{"compound": "CuAu-ordered AlGaAs₂", "space_group": "P-4m2", "system": "-1% [001] uniaxial strain", "method": "PBE+D3(BJ)", "volume [Å³/atom]": 22.9}
{"compound": "monoclinic Ti₂ZrHfSi₄", "space_group": "Pm", "system": "(001) biaxial strain, ε = -0.5%", "method": "PBE", "volume [Å³/atom]": 16.2}